Simulation summary

At the DFT (PBEsol) level, rhombohedral La2MnFeO6 (space group R-3) (under uniaxial strain of -1% in the [0001] direction) (remark: not the ground state) shows a mean lateral strain ε_lat of 0.268 %.

At the DFT (PBE) level, orthorhombic ordered LuFe2Sn0.5Si1.5 (space group Pma2) shows an enthalpy of formation of -0.48 eV per atom.

At the rigid-ion Morse (force field) level, trigonal ordered Sn0.25Si0.75O2 (space group P3m1) (remark: without LO-TO splitting) shows a highest-frequency Γ mode without LO–TO splitting of 1134 cm^-1.

At the MACE-MPA-0+D3(BJ) (machine-learned potential) level, rhombohedral LaGaBi2O6 (space group R3) shows a V/N of 14.9 Å³ per atom.

At the DFT (PBEsol) level, Ca3SeTe2 (space group P-6m2) shows a Debye temperature from elastic wave velocities of 259.2 K.

At the SevenNet-0 (machine-learned potential) level, wurtzite aluminium antimonide (input geometry: Cmc2_1, No. 36) shows an enthalpy of formation of -0.19 eV per atom. In the lab, AlSb (zincblende, F-43m) shows a formation enthalpy of -50.2 kJ/mol (300 K).

According to r2SCAN meta-GGA, trigonal ordered ZnSe0.5Te0.5 (space group P3m1) (-1.5% isotropic strain within the (11-20) plane) has a frequency of the lowest Γ-point optical mode (negative values denote imaginary frequencies) of 45.41 cm^-1.

At the PET-MAD-S 1.6 (machine-learned potential) level, orthorhombic Re2Ag (space group Cmmm) (remark: doubtful: it relaxed to a cell whose proportions differ from the given one's by over 8%) shows a frequency of the lowest Γ-point optical mode (negative values denote imaginary frequencies) of 35.95 cm^-1.

According to DFT (PBEsol), TaVO5 (space group Cm) (+4.5% uniaxial strain along [100]) has a maximum first-shell bond length around tantalum of 2.194 Å and a mean lateral strain ε_lat of -1.504 %.

According to DFT-LDA, rhombohedral ordered MgSn0.5Ge0.5O3 (space group R3) has a direction-averaged hole mass mh (harmonic mean) of 2.012 mₑ.

At the PET-OMat-S+D3(BJ) (machine-learned potential) level, trigonal ordered Ga0.625Al0.375Se (space group P3m1) shows a frequency of the lowest Γ-point optical mode (negative values denote imaginary frequencies) of 12.78 cm^-1.

At the DFT (PBEsol) level, rhombohedral ordered Sc0.8Al0.2N (space group R-3m) (+1.8% [11-20]/[0001] shear strain) shows a mean NN distance of 2.171 Å, a shortest center-to-vertex distance in the N coordination polyhedron of 2.095 Å and a maximum first-shell bond length around nitrogen of 2.233 Å.